Compound	Symmetry	System	Functional	Remark	Result
free-standing (110) slab of tetragonal (P42/nmc) HfO2 with 6 cation layers	-	indexed on a 3.6 × 3.6 × 5.2 Å cell, at +3% biaxial strain, bare, held to its symmetry	r2SCAN+rVV10	not checked against measurements; keeps its phase only while its symmetry is held	mean d(M–O_2c) at the surface 2.06 Å; average q_Bader of surface O bound to 2 cations -1.28 e; mean d(M–O_4c) at the surface 2.27 Å; average q_Bader of surface O bound to 4 cations -1.35 e
formation of the HfFCl⁺/F⁻ ion pair in electron collisions with free HfF2Cl molecules	-	-	ωB97M-V//ωB97X-D3(BJ)	not checked against measurements	thermodynamic threshold energy at 0 K 11.00 eV
AlN	-	point defect Li_i, charge +1, no free-carrier scattering, 1e20 defects/cm³, 300 K, relaxation-time approximation	PBEsol (partly with r2SCAN force constants) + T-matrix and Boltzmann transport	the same calculation in r2SCAN missed its lab check on dopants that give free carriers; the defect's scattering is probably a little low	frequency at which the cumulative κL reaches 50% of its total 4.0 THz; Λph at 50% cumulative κph 450 nm
4H-SiC	-	C_i-O_i, 4H polytype, charge +1, spin 1/2, about Cs symmetry, nucleus: Si with 3 C at 1.72 to 1.79 Å and 1 O at 1.74 Å, 1.72 Å from the atom with the most spin	HSE	-	∫(ρ↑ − ρ↓) dV over the atom's Voronoi cell 0.014 electrons; integrated s spin density inside the atomic PAW sphere -0.004 electrons; integrated p spin density inside the atomic PAW sphere -0.007 electrons; d-projected spin magnetization within the atom's PAW sphere 0.016 electrons
CH3CHCHC adsorbed on the Ru(10-11) surface	-	-	rev-vdW-DF2	this method missed its lab check	ΔEf [CH4(g)/H2(g) reference] 2.27 eV
gaseous POBr⁺	-	doublet, cation of: bromooxophosphorus	ωB97X-D3(BJ)	-	zero-point energy correction 0.123 eV
NH2/NH-terminated amorphous Si3N4 (4.3 NH2/nm², 4.3 NH/nm²)	-	reaction N-H* + MoO2Br2 → N-MoO2Br* + HBr at a full inhibitor layer of acetylacetone (enol) (bound by Hacac + NH2* → C5H7O2* + NH3; 3.4 per nm²), 1.16 nm² cell	HSE06-D3(BJ)//r2SCAN+rVV10	not checked against measurements; its edge-sharing tetrahedra may be unusually reactive; one patch of a glass that a learned potential made; other bonds change too; the slab has a lower form	adsorbed-product state energy with respect to the isolated reactants 0.04 eV
the first transition state in the aqueous cleavage of the Si-N bond of Si(NH2)3-N(CH3)2 (a cluster model of SiCN) by F⁻	-	3 further explicit waters, etchant at 1 mol/L, associative path; at this point: Si-F forms	ωB97M-V/SMD//B3LYP-D4	-	Wiberg bond order between the central Si and the leaving N 0.66; intrinsic atomic orbital partial charge on the central silicon atom 1.70 e; IAO atomic charge on the departing N atom -0.67 e; WBI of the forming Si–F bond 0.16
underdense amorphous InGaZnO4 of density 5.53 g/cm³	-	O atom (neighbours Ga at 1.84 Å (which has 5 O), In at 2.10 Å (5 O), In at 2.15 Å (6 O)), defect-free, quenched sample 2, 1 eV broadening, energy scale calibrated to ZnO's measured peak	r2SCAN with a full core hole	not checked against measurements; a learned potential made the glass	oxygen K-edge photoabsorption cross section at peak 1 of 5 0.83 Mb; cross section at the 2nd of 5 maxima in the O K-edge NEXAFS 0.89 Mb; photoabsorption cross-section σ at the 3rd of 5 O K-edge peaks 0.73 Mb; oxygen K-edge X-ray absorption cross section at peak 4 of 5 0.44 Mb; oxygen K-edge X-ray absorption cross section at peak 5 of 5 0.43 Mb
bare W(110) surface	-	inhibitor layer of ethanol (bound by EtOH → C2H5O* + ½ H2), 1.48 nm² cell, 0.7 molecules per nm²	r2SCAN+rVV10	-	work function 4.41 eV
NH2(ads) on Ir(111) (1.9 CH3C5H4/nm² preadsorbed)	-	1.61 nm² cell	RPBE//rev-vdW-DF2	the same calculation in rev-vdW-DF2 missed its lab check on clean surfaces; the clean surface's cell may differ in width	weakening of adsorption relative to the clean surface (positive if weaker) 0.36 eV
bare Cu(111) versus bare amorphous HfO2	-	initial uptake of tetrakis(ethylmethylamido)hafnium with no inhibitor, precursor at 10 Pa	transition-state theory on rev-vdW-DF2//r2SCAN+rVV10 (no better than guessing on published processes)	this method missed its lab check on sticking probabilities; first steps on ideal surfaces, not a film's selectivity; one patch of a glass that a learned potential made; this approach missed its lab check on selectivity; uptake on Cu(111) may be too high; uptake on bare HfO2 may be too high	log10 of the uptake rate on Cu(111) over that on bare HfO2 (150 °C) 0.0; log10 of the uptake rate on Cu(111) over that on bare HfO2 (250 °C) -0.4; log10 of the uptake rate on Cu(111) over that on bare HfO2 (350 °C) -1.5
the gas-phase dissociative ionization e⁻ + XeF → Xe⁺ + F + 2 e⁻	-	-	r2SCAN-D4//ωB97X-D3(BJ)	not checked against measurements	thermodynamic threshold energy at 0 K 12.57 eV
H2Se adsorbed on α-cristobalite SiO2(101) with 2.4 –OSi(CH3)3 and 2.4 –OH per nm²	-	coverage 0.61 per nm², intact	r2SCAN+rVV10	not checked against measurements; one of several forms of this termination	adsorption energy, defined as E(adsorbate/surface) − E(surface) − E(free adsorbate) -0.44 eV
NiSi	Pnma	dissolved Mo, rich limits set by the pure elements or spontaneous vacancies, ignoring other compounds	PBEsol on r2SCAN geometries	the same calculation in r2SCAN missed its lab check	activation energy for Ni-vacancy-mediated diffusion at equilibrium under Ni-rich conditions, referenced to the most stable site 3.95 eV; Si-rich equilibrium activation enthalpy of diffusion via V_Ni, with its most stable site as the zero of energy 2.77 eV
Bi_2/ML-WSe2 (ML = monolayer)	-	lowest form found, unreacted with the surface	r2SCAN+rVV10	this method missed its lab check	island binding energy per atom with respect to well-separated adatoms (> 0 if bound) 1.03 eV; single-atom removal energy, referenced to an isolated adatom on the surface 2.06 eV; Eb = (E_slab + n E_atom − E_cluster/slab)/n 1.32 eV
ionizing electron–Ir(NH2)2 collision producing Ir(NH2) + NH2⁺ + 2e in the gas phase	-	-	CCSD(T)//ωB97X-D3(BJ)	not checked against measurements	thermodynamic threshold energy at 0 K 14.84 eV
ALD surface step Co(CH3NC(CH3)NCH2)* → Co* + CH3NC(CH3)NCH2* on the Al/Co-terminated CoAl(110) slab	-	-	optB88-vdW//rev-vdW-DF2	this method puts whole depositions too far uphill; the program warned about an electronic state	ΔEr (each adsorbed species calculated separately) 0.00 eV
the gas-phase dissociative ionization e⁻ + IrO2F2 → IrOF2 + O⁺ + 2 e⁻	-	-	CCSD(T)//ωB97X-D3(BJ)	not checked against measurements; some of this molecule's thresholds have a large triples correction	thermodynamic threshold energy at 0 K 16.68 eV
AlCl3/α-Al2O3(0001) (clean surface)	-	coverage 0.73 per nm², intact	RPA@PBEsol//r2SCAN+rVV10	not checked against measurements; counts from the monomer, though the vapour can be largely dimers	adsorption energy, defined as E(adsorbate/surface) − E(surface) − E(free adsorbate) -5.31 eV
wurtzite GaN with 4.17% Mg on the cation sublattice and 4.17% O on the anion sublattice	-	stress-free, one quasi-random Ga46Mg2N46O2 cell	HSE	not checked against measurements	unit-cell parameter a 3.191 Å; cell length c 5.180 Å
bare Pt(111) surface	-	reaction Ru(tmm)(CO)3 → Ru(tmm)(CO)2* + CO* (Ru(tmm)(CO)3 = tricarbonyl(trimethylenemethane)ruthenium) at a full inhibitor layer of acetylacetone (enol) (bound by Hacac → C5H7O2* + ½ H2; 2.4 per nm²), less one molecule per cell,, 1.67 nm² cell, gas at 10 Pa	transition-state theory on optB88-vdW//r2SCAN+rVV10	not checked against measurements; with estimated vibrations	Ea(from adsorbed state, 250 °C) in the Arrhenius rate law 0.28 eV; log10 of the surface reaction rate constant relative to the adsorbed state, k in s⁻¹, T = 250 °C 10.4; log kb (base 10, backward reaction, s⁻¹) at 250 °C 12.1; log10 of the forward rate per site in s⁻¹ at 250 °C, ignoring the reverse reaction 4.2
GaN	-	B_Ga-Va_Ga, charge -3, C1 symmetry	PBEsol at r2SCAN's lattice	the defect has a further local mode, which wasn't calculated; further local modes may be missing	shortest B–N bond length at the defect 1.520 Å
the gas-phase dissociation PtBr2(CO)⁻ → PtBr(CO) + Br⁻	-	-	ωB97M-V//ωB97X-D3(BJ)	not checked against measurements	ΔE_diss(0 K) 1.92 eV
unsupported (111) nanosheet comprising 3 cationic layers of m-ZrO2 (P21/c)	-	with 4 × (O replaced by 2 F) on each face per 49 Å² cell	r2SCAN+rVV10	the same calculation in HSE06 missed its lab check; the k-mesh can miss a band edge	ionisation energy from the bulk band edge (mean of both faces) 9.59 eV
HfF4(100) slab with one more HfF4 unit	-	reaction Hf* + 4 F* + 4 Hhfac(g) → Hf(hfac)4(g) + 4 HF(g) at the added Hf atom (originally bonded to 6 F), 1.52 nm² cell	rev-vdW-DF2//r2SCAN+rVV10	r2SCAN+rVV10 missed its lab check on which materials etch	total reaction energy per atom removed 1.09 eV
Cu	Fm-3m	solute Mo on the (111) surface, unreconstructed, with the B step (close-packed, with a triangular microfacet), on the vicinal (332) surface with terraces 11.7 Å wide, one Mo per 7.6 Å of step, with Mo in place of a top-layer Cu atom at the step's foot	GGA-PBEsol	-	magnetic moment on the Mo atom 0.0 μB
amorphous In-Ga-O with In:Ga = 1:1	-	O atom (bonded to 3 In and 1 Ga; 3.01 Å from the defect) at an O vacancy holding one H (charge +1; as H on metal; the missing O was bonded to 1 In and 2 Ga; nearest metals Ga at 1.7 Å, In at 2.2 Å, Ga at 2.8 Å, In at 3.4 Å and Ga at 3.6 Å)	r²SCAN	not checked against measurements; a learned potential made the glass; includes a lasting rearrangement of the glass; without the cell's charged background, about 0.2 eV higher per unit of positive charge; with the core hole its sign may differ	initial-state contribution to the O 1s binding energy shift from the average over O atoms in the defect-free film 0.46 eV; initial-state contribution to the O 1s binding energy shift, referenced to the same atom with no defect present -0.35 eV
neutral Be atom interacting with a neutral Zr atom in vacuum	-	lowest electronic state found, classical scattering by the repulsive part of the potential, by centre-of-mass energy	scalar-relativistic r2SCAN	not checked against measurements	transport cross-section σtr at E = 100 eV 2.27 Å²; transport cross-section σtr at E = 300 eV 1.21 Å²; transport cross-section σtr at E = 1000 eV 0.526 Å²; transport cross-section σtr at E = 3000 eV 0.208 Å²
the Al adatom on Al-terminated D022 Al3V(101)	-	ideal cut, lowest-energy termination	GGA-PBEsol	the same calculation in r2SCAN missed its lab check on pure metals' adatoms; this ideal face wouldn't be stable in equilibrium	Em (∥ [010]) 0.91 eV; Em (⊥ [010]) 1.21 eV
polar orthorhombic (Pca21) ZrO2 with Ge on 6.25% of the cation sites	-	(001) film at +2% biaxial strain, one quasi-random Zr30Ge2O64 cell	r2SCAN+rVV10	-	V/N_cation 34.81 Å^3; mean displacement of the anions along the polar axis from the cubic fluorite positions 0.202 Å; (σxx + σyy)/2 with z along the plane normal, tensile positive 6.9 GPa
Si-doped InGaZnO4 (R3m, 11.1% of In sites substituted, 1.4×10²¹ cm⁻³)	-	crystal with Ga and Zn in separate layers, periodic array of neutral dopants, at the undoped r2SCAN lattice, no spin-orbit coupling	LAK on r2SCAN geometries	not checked against measurements	electron Fermi energy (EF − Ec) with the donors replaced by host atoms and their electrons compensated by jellium 1.312 eV